r²SCAN+rVV10 run on Zn3As2 (P42/nmc) finished: ΔE_f = -0.2 eV per atom; vs measured: formation enthalpy -136 kJ/mol, or -0.282 eV/atom
r2SCAN run on Ba5Bi3 (P63/mcm) finished: ΔE_f = -1.1 eV per atom
HSE06 run on IrY2Ge2 (C2/m, No. 12) finished: ΔE_f = -1.1 eV per atom
r²SCAN+rVV10 run on PtMg8Cu16Ge7Te32 (I-42m, No. 121) finished: ΔE_f = -0.3 eV per atom
r²SCANh run on CaSiTeO6 (P312, No. 149) finished: ΔE_f = -2.3 eV per atom
r2SCAN run on V2ZrCaO8 (I-4m2, No. 119) finished: ΔE_f = -3.1 eV per atom
r2SCAN run on Al7CuLa2 (I4/mmm, No. 139) finished: ΔE_f = -0.5 eV per atom
r2SCAN run on Ta9ZrSi6N2 (Amm2, No. 38), NM calculation finished: ΔE_f = -0.8 eV per atom
r2SCAN run on wurtzite MgSe (P63mc) finished: ΔE_f = -1.5 eV per atom; vs measured: MgSe (NaCl type (B1), Fm-3m): formation enthalpy -272 kJ/mol (298 K)
r2SCAN run on Cu3O5B (P21/c, No. 14) finished: ΔE_f = -1.2 eV per atom
r2SCAN run on RhHf5Sb2 (I4/mcm, No. 140) finished: ΔE_f = -0.6 eV per atom
r2SCAN run on V48N30F (R-3, No. 148), NM calculation finished: ΔE_f = -1.1 eV per atom